{"formula": "hydroxylated wurtzite ZnO(0001) with a bridging OH density of 5.6 × 10¹⁴ cm⁻²", "case": "surface Zn atom (bonded to 4 O; 1.3 Å below the adsorbate-free surface's top heavy atom; one of 3 alike) beside the adsorbed product of the step O-ZnEt* + O3 → O-Zn(CH2CH2-OOOH)* (earlier: ZnEt2 binds at O-H and loses Et as C2H6), adsorbate coverage of 0.92 per nm²", "xc": "HSE06 ΔSCF on r2SCAN+rVV10 geometries", "remark": "its lab check passed, but had no case like this; the slab has an unscreened polarization field; the slab's own field lowers the top's lines by roughly 0.2 eV against the substrate's; the product may have lower forms", "Zn 2p3/2 CLS relative to the substrate component [eV]": 0.38}